vacant oxygen site near the boundary between amorphous SiO2 and the (-201) face of β-phase Ga2O3, 3.0 Å into β-Ga2O3 from interface 2, site bonded to 4 Ga by HSE06 (remark: one site in one model; one charge is only metastable; this method missed its lab check) -> charge transition level (CTL) 0/-1 with the β-Ga2O3 VBM set to zero 4.39 eV, transition level below conduction band of β-Ga2O3 (0/-1) -0.20 eV, (0/-1) charge transition level above the a-SiO2 VBM 4.77 eV, depth of the (0/-1) defect level below the conduction band edge of amorphous SiO2 2.70 eV
V_O–N complex near the a-Al2O3/β-Ga2O3(-201) interface, 0.7 Å deep in a-Al2O3, measured from interface 2 by TASK (remark: one site in one model; one charge is only metastable; the glass itself may hold the carrier; the same calculation in HSE06 missed its lab check) -> charge transition level (CTL) +1/0 with the β-Ga2O3 VBM set to zero 0.53 eV